Calculated properties

At the DFT-HSE06 level, TiNbO$_4$ in No. 119 shows a magnetization M of 0.15 μB per atom.
According to DFT-PBEsol, LaCoRh in No. 74 (remark: not the ground state) has a magnetization M of 0.19 μB per atom.